Within r2SCAN+U, Li2PuCl6 in P42/mnm is found to have a sizes of spin moments (with spin-orbit coupling, Pu) of 3.68 μB and a net spin moment (with spin-orbit coupling) of 3.85 μB per formula unit.

Within r2SCAN, Sn4VHf in I4/mcm is found to have a sizes of spin moments (with spin-orbit coupling, Hf) of 0.24 μB, a sizes of spin moments (with spin-orbit coupling, V) of 1.41 μB and a net spin moment (with spin-orbit coupling) of 0.94 μB per formula unit.

Within r2SCAN+U, Sr2CeUO6 in P21/c is found to have a sizes of spin moments (with spin-orbit coupling, Ce) of 0.93 μB and a sizes of spin moments (with spin-orbit coupling, U) of 0.84 μB.

Within r2SCAN+rVV10, NpCe3Rb4Te8 in R-3m is found to have a sizes of spin moments (with spin-orbit coupling, Ce) of 1.04 μB, a sizes of spin moments (with spin-orbit coupling, Np) of 3.69 μB and a net spin moment (with spin-orbit coupling) of 6.86 μB per formula unit.

Within r2SCAN, OsNa2KO5 in Immm is found to have a sizes of spin moments (with spin-orbit coupling, Os) of 0.28 μB.

BaCoAuP in P4/nmm was studied in r2SCAN, where its sizes of spin moments (with spin-orbit coupling, Co) equals 0.68 μB and its net spin moment (with spin-orbit coupling) equals 0.72 μB per formula unit.

Within r2SCAN, Fr3Na(O2)4 in I-42m is found to have a sizes of spin moments (with spin-orbit coupling, O) of 0.31 μB.

Within r2SCAN, AuCuPdMn in I-4m2 is found to have a sizes of spin moments (with spin-orbit coupling, Mn) of 4.15 μB.

Ac2CeK3O6 in C2/m was studied in r2SCAN+U, where its sizes of spin moments (with spin-orbit coupling, Ce) equals 0.92 μB and its net spin moment (with spin-orbit coupling) equals 0.99 μB per formula unit.

Within r2SCAN, Cu2TaF8 in P-3m1 is found to have a sizes of spin moments (with spin-orbit coupling, Cu) of 0.41 μB and a net spin moment (with spin-orbit coupling) of 0.99 μB per formula unit.

Ba2TiTaO6 in Immm was studied in r2SCAN+U, where its sizes of spin moments (with spin-orbit coupling, Ti) equals 0.67 μB.

Within r2SCAN, Cu2Ir2Ce3Si4 in Immm is found to have a sizes of spin moments (with spin-orbit coupling, Ce) of 0.77 μB.